1:1:1 amorphous In-Sn-Zn oxide (In:Sn:Zn atomic ratio) / TASK (remark: a learned potential made the glass; not checked against measurements) / ⟨m_e*⟩: 0.259 mₑ
ZnEt2 adsorbed on β-Si3N4(0001) with 6.0 F and 6.0 NH per nm², coverage 0.67 per nm², intact / r²SCAN+rVV10 (remark: not checked against measurements) / energy of adsorption, negative when adsorption is favorable: -0.58 eV
isolated neutral Sr–Pt atom pair, most stable electronic state found, E = 0 for the dissociated atoms / scalar-relativistic ωB97M-V (remark: not checked against measurements; lacks spin-orbit coupling, which matters here) / V(r = 1.1 Å): 147.5 eV / V(r = 1.2 Å): 92.10 eV / V(r = 1.3 Å): 57.42 eV / V(r = 1.4 Å): 35.38 eV / V(r = 1.5 Å): 21.27 eV / V(r = 1.6 Å): 12.25 eV
the gas-phase reaction Al(CH3CH(CH2)CH3)2(hfac) → Al(CH3CH(CH2)CH3)(hfac)(CH3) + CH3CHCH2, hfac: hexafluoroacetylacetonate / r²SCAN-D4//PBE0-D3(BJ) (remark: the same calculation in ωB97M-V missed its lab check on main-group barriers) / enthalpy of activation at 298 K for a single step: 202.8 kJ/mol